{"formula": "bare Cu(100)", "case": "N atom (in NH2; bonded to 2 H, and to 2 Cu of the surface; one of 2 alike) of the adsorbed product of the step N2H4 → NH2* + NH2* (N2H4 dissociates at its N-N bond), coverage 0.99 per nm²", "xc": "r2SCAN+rVV10", "remark": "the product may have lower forms", "length of the N–H bond [Å]": 1.01, "d(N–Cu_surf) [Å]": 1.94, "height relative to the topmost heavy atom of the surface before adsorption [Å]": 1.6}
{"formula": "bare β-Si3N4(10-10)", "case": "N atom (bonded to 3 H, and to Si of the surface) of intact adsorbed NH3, coverage 0.76 per nm²", "xc": "r2SCAN+rVV10", "length of the N–H bond [Å]": 1.02, "d(N–Si_surf) [Å]": 1.90, "height relative to the topmost heavy atom of the surface before adsorption [Å]": 2.1}
{"formula": "α-cristobalite SiO2(101) surface with 4.9 NH2 groups per nm²", "case": "surface N atom (bonded to H and Si, and to Si of the adsorbate; donating an H bond to N; level with the adsorbate-free surface's top heavy atom) beside the adsorbed product of the step N-H* + Si2Cl6 → N-Si(SiCl3)Cl2* + HCl (SiCl3 = trichlorosilyl), coverage 0.61 per nm²", "xc": "r2SCAN+rVV10", "remark": "one of several forms of this termination; the surface is metastable, as it has a lower form; the product may have lower forms", "length of the N–H bond [Å]": 1.03, "length of the N–Si bond [Å]": 1.72, "N(surface)-Si(adsorbate) bond distance [Å]": 1.69, "H···N hydrogen-bond length (as donor) [Å]": 2.26}
{"formula": "bare β-Ga2O3 (010) surface", "case": "N atom (in NH2; bonded to 2 H, and to 2 Ga of the surface) of the adsorbed product of the step NH3 → NH2* + H* (NH3 dissociates at a bond to H), coverage 0.73 per nm²", "xc": "r2SCAN+rVV10", "remark": "the surface is metastable, as it has a lower form; the product may have lower forms", "length of the N–H bond [Å]": 1.02, "distance from N to the nearest surface Ga atom [Å]": 1.96, "maximum N–Ga bond distance to the substrate [Å]": 2.01, "height relative to the topmost heavy atom of the surface before adsorption [Å]": 1.2}
{"formula": "bare Co(0001)", "case": "N atom (bonded to H and 2 C, and to Co of the surface) of intact adsorbed HNMe2, coverage 1.19 per nm²", "xc": "r2SCAN+rVV10", "length of the N–H bond [Å]": 1.02, "length of the N–C bond [Å]": 1.47, "d(N–Co_surf) [Å]": 2.12, "height relative to the topmost heavy atom of the surface before adsorption [Å]": 2.3}